Calculated properties

K₂TaNbO₆ (space group Pm), -4.5% biaxial strain in the (001) plane, other dimensions held; HSE06@PBE; calculated band gap E_g 3.8 eV; vs experiment: unstrained KTa0.5Nb0.5O3 (alloy): band gap 3.6 eV
ordered ZnS₀.₅Se₀.₅ (space group R3̄m); PBE; electronic density of states near the Fermi level (within about 0.2 eV) 0.215 states/eV per atom; mean Fermi velocity ⟨v_F⟩ 3.855 10⁵ m/s
copper gallium sulfide (space group P4/mmm), +3% uniaxial strain along [001], other dimensions held; PBEsol; lowest ω_opt(Γ) (< 0 if imaginary) 45.16 cm⁻¹
NbTe2, sheet; PBEsol+SOC; calculated band gap E_g 0.0 eV
BaCaTi₂O₆ (space group Amm2); PBEsol; direction-averaged hole mass m_h (harmonic mean) 1.304 m_e
ordered W₀.₂₅Mo₀.₇₅N (space group Cmce); PBEsol (remark: doubtful: it includes the strain energy of another functional's geometry); relative energy vs. P63mc ordering 5.998 meV atom⁻¹
PZT 50/50 (space group R3m); r2SCAN+rVV10 (remark: doubtful: it includes the strain energy of another functional's geometry); relative energy E_rel (reference: Pmm2 structure) -4.82 meV atom⁻¹
ordered W₀.₇₅Mo₀.₂₅O₃ (space group P4); PBE; E_form -2.1 eV per atom